Calculated properties

The (10-10) surface of CaBi (P63/mmc) (16.8 Å film) was studied in SG4 (remark: doubtful), where its density of states within about 0.2 eV of the Fermi level equals 0.361 states/eV per atom.